1. Al2SeS, sheet: PBE+D3(BJ) computed E_g (direct) 2.708 eV
2. PbCl₂, 2D sheet, bilayer, one layer rotated by 180°, Cl directly above Cl: HSE06@PBE computed E_g (direct) 4.414 eV
3. ScSbSe₂Te, 2D sheet: DFT-LDA computed E_g (direct) 0.554 eV
4. ordered In₀.₅Ga₀.₅Te, 2D sheet: HSEsol computed E_g (direct) 2.050 eV
5. PtSe2, sheet, two layers, turned 180°, Se over a deeper Se: HSE06@PBE computed E_g (direct) 1.620 eV
6. Sb₂SSeTe, 2D sheet: r2SCAN+D3(BJ) computed E_g (direct) 1.174 eV
7. WS₂, 2D sheet, bilayer, one layer rotated by 180°, S directly above S: DFT (PBE) computed E_g (direct) 1.983 eV
8. ordered GaTe₀.₅Se₀.₅, 2D sheet, bilayer, 0° twist, Te atop Se: HSE06 hybrid DFT computed E_g (direct) 1.674 eV
9. PtS2, sheet, two layers, turned 180°, S over a deeper S: rev-vdW-DF2 computed E_g (direct) 1.401 eV
10. SnS₂, 2D sheet, bilayer, 0° twist, S atop Sn: HSE06 hybrid DFT computed E_g (direct) 2.427 eV
11. Bi₂S₃, 2D sheet, 2L, parallel orientation, S eclipsing S: revPBE+D3(BJ) computed E_g (direct) 1.123 eV
12. ZrS₂, 2D sheet, bilayer, 0° twist, S atop Zr: HSE06 hybrid DFT computed E_g (direct) 2.539 eV
13. ordered InSe₀.₅S₀.₅, 2D sheet, bilayer, 180° twist, Se on top of In: HSE06@PBE computed E_g (direct) 1.891 eV
14. CdI₂, 2D sheet, 180°-twisted bilayer with I directly above non-interfacial I: GLLB-SC computed E_g (direct) 3.801 eV
15. BiSbSeTe₂, 2D sheet, bilayer, 0° twist, Te atop Se: r2SCAN+rVV10 computed E_g (direct) 0.611 eV
16. ordered In₀.₅Ga₀.₅S, 2D sheet: HSE06 hybrid DFT computed E_g (direct) 3.078 eV